TaP (space group No. 109), free-standing (100) nanofilm (thickness 1.16 nm), thickness 7 ML, temperature 300 K, current direction [001] by DFT (r2SCAN) (remark: not checked against measurements; magnetic here, unlike the bulk, perhaps spuriously) -> width-normalised Sharvin conductance GSh/W 1.78 G₀/nm, G_ballistic/A 0.119 ×10¹⁵ S/m², per-area ballistic conductance ratio (G/A)/(G/A)_bulk 5.05, relative conductivity σ/σ_bulk (constant-τ approximation, same τ for both) 3.46, relative contribution of the majority spin channel to the total ballistic conductance 59 %
an isolated pair of neutral Co and Re atoms, lowest electronic state found by scalar-relativistic r²SCAN -> highest occupied one-electron energy level at an internuclear separation of 1.3 Å -3.96 eV, highest occupied one-electron energy level at an internuclear separation of 1.4 Å -4.01 eV, highest occupied one-electron energy level at an internuclear separation of 1.5 Å -4.09 eV, highest occupied one-electron energy level at an internuclear separation of 1.6 Å -4.15 eV, highest occupied one-electron energy level at an internuclear separation of 1.8 Å -4.23 eV, highest occupied one-electron energy level at an internuclear separation of 2 Å -4.64 eV
hydroxylated (-111) face of monoclinic-phase ZrO2 bearing 4.5 bridging OH groups per square nanometer, C atom (in C6H13S; bonded to 2 H, C and S) of reacted HexSH (split into C6H13S (on Zr) and H (on O)), coverage 0.75 × 10¹⁴ cm⁻² by r²SCAN on r²SCAN+rVV10 geometries (remark: other products may be lower) -> Bader effective charge of carbon in the ground state -0.04 e, atoms-in-molecules (AIM) charge on C with the core vacancy present and its charge counted -1.06 e, increase in the adsorbate's Bader electron population with the core hole (an overestimate of the charge transfer) 0.19
the gas-phase reaction InCl2(NEtMe) → InCl2(NHMe) + C2H4 by PBE0-D3(BJ)//ωB97M-V (remark: not checked against measurements) -> enthalpy of activation, ΔH‡, at T = 298 K for one step 256.6 kJ mol⁻¹
SiHCl2(ads) → SiHCl(ads) + Cl(ads) on Si-terminated NbSi2(10-12) by RPBE//rev-vdW-DF2 (remark: not checked against measurements) -> reaction energy at infinite separation of the adsorbed species -0.63 eV
quartz (SiO2) (space group No. 154), silicon-site arsenic (As_Si), charge -1, atom: O with 1 Si at 1.57 Å and 1 As at 1.94 Å, 1.9 Å from the defect by PBEsol ΔSCF on r²SCAN geometries (remark: such values missed their lab check) -> change in oxygen 1s binding energy from its perfect-crystal value -3.12 eV
TiN (100), bare, reaction [C2F3O2]* + MoCl5 → Cl* + [C2F3O2]MoCl4* at a full inhibitor layer of CF3COOH (bound by CF3COOH → C2O2F3* + ½ H2; 5.6 per nm²), 10 Pa gas pressure, 1.78 nm² cell by transition-state theory on r²SCAN+rVV10 (remark: not checked against measurements; from a constrained structure, not a true saddle; with estimated vibrations) -> lg(A/s⁻¹) for the forward reaction of the adsorbed reactant, T = 400 °C 10.8, lg(k/s⁻¹) for the reaction starting from the adsorbed state, 400 °C -16.6
missing oxygen atom in amorphous In-Ga-Zn oxide with In, Ga and Zn in the atomic ratio 1:1:2, EF at CBM, ½O2 as reference state, 162-atom structure no. 7 by DFT (r2SCAN) (remark: a learned potential made the glass; not checked against measurements) -> min. E_f over sites (charge state +2) 2.24 eV, min. E_f over sites (charge state 0) 2.75 eV